DFT results

We ran r2SCAN on Ta₃Ti₃WIr₅ (No. 35) (1/1 SL) and found that its density of states within about 0.4 eV of the Fermi level is 0.607 states/eV per atom.
We ran HSE06 on BaCo₃Pb₂ (No. 191) (remark: doubtful: the cell isn't fully relaxed) and found that its longitudinal speed of sound in a polycrystal is 2.964 km/s, its transverse speed of sound in a polycrystal is 1.304 km/s and its elastic Debye temperature is 152.7 K.